First-principles data

MgZn$_{4}$Se$_{5}$ [I$\bar{4}$m2], (001) in-plane biaxial strain of -4.5% by r2SCAN+D4 -> strain energy per atom 24.31 meV per atom, avg. in-plane stress (+ = tension) -3.930 GPa